DFT results

| compound | space group | functional | formation energy per atom [eV per atom] |
|---|---|---|---|
| tetragonal AgIn2PSe2 | #119 | r²SCAN | -0.48 |
| Cs2MoCl4 | P4/mmm | HSEsol | -1.65 |